{"compound": "CuRa2Br6", "space_group": "P2_1/c, #14", "method": "r²SCAN+U+rVV10", "mean Ra Bader volume [Å3]": 30.7, "mean Cu Bader volume [Å3]": 12.3, "mean Br Bader volume [Å3]": 37.2}